At the r2SCAN meta-GGA level, B and In on each other's sites in Cu2InBS4 [I-4] (charge: 0) shows a defect formation energy E_form of a closely spaced antisite pair of 0.93 eV.
At the r²SCAN+rVV10 level, In and Si on each other's sites in InSiTe [R-3m] (charge: 0) shows a defect formation energy E_form of a closely spaced antisite pair of 0.27 eV.
According to r2SCAN meta-GGA, O and P on each other's sites in beta-BaP2O6 (charge: 0) (remark: ends as another defect, in which an exchanged atom lies far from the site that it was given) has a defect formation energy E_form of a closely spaced antisite pair of 7.20 eV.
At the r2SCAN meta-GGA level, Nb and Sr on each other's sites in layered perovskite Sr2Nb2O7 [Cmc2_1] (charge: 0) shows a defect formation energy E_form of a closely spaced antisite pair of 3.71 eV.
At the r²SCAN+U level, Co and Mn on each other's sites in La2CoMnO6 [R-3] (charge: 0) shows a defect formation energy E_form of a closely spaced antisite pair of 1.08 eV.
At the r2SCAN meta-GGA level, Ba and Ca on each other's sites in Ba2CaC6O6N6 [R-3] (charge: 0) shows a defect formation energy E_form of a closely spaced antisite pair of 1.36 eV.
At the r²SCAN+rVV10 level, Se and V on each other's sites in VSe5 [Cmcm] (charge: 0) shows a defect formation energy E_form of a closely spaced antisite pair of 2.04 eV.
At the r²SCAN+U level, Cr and Te on each other's sites in YCrTeO6 [P-31c] (charge: 0) shows a defect formation energy E_form of a closely spaced antisite pair of 2.57 eV.
At the r²SCAN+rVV10 level, Al and In on each other's sites in In7AlP8 [F-43m] (charge: 0) shows a defect formation energy E_form of a closely spaced antisite pair of -0.23 eV.
According to r2SCAN meta-GGA, B and Mn on each other's sites in FeB-type MnB [Pnma] (charge: 0) (remark: ends as another defect, in which an exchanged atom lies far from the site that it was given) has a defect formation energy E_form of a closely spaced antisite pair of 7.79 eV.
According to r2SCAN meta-GGA, As and B on each other's sites in c-BAs (charge: 0) has a defect formation energy E_form of a closely spaced antisite pair of 2.14 eV.
At the r²SCAN+rVV10 level, As and O on each other's sites in claudetite I (As2O3) (charge: 0) (remark: ends as another defect, in which an exchanged atom lies far from the site that it was given) shows a defect formation energy E_form of a closely spaced antisite pair of 8.66 eV.